Calculated properties

crystal  case  theory  remark  Hf–S distance between the reacting atoms in the transition state [Å]  Hf–N distance between the reacting atoms in the transition state [Å]  N–Ru distance between the reacting atoms in the transition state [Å]
bare (0001) face of ruthenium  reaction [C6H5S]* + HfCp(NMe2)3 → NMe2* + [C6H5S]Hf(C5H5)(NMe2)2* (HfCp(NMe2)3 = (cyclopentadienyl)tris(dimethylamido)hafnium) at a full inhibitor layer of benzenethiol (bound by PhSH → C6H5S* + ½ H2; 1.9 per nm²), 1.57 nm² of surface per supercell  r2SCAN+rVV10  an unconfirmed saddle  2.71  2.63  2.62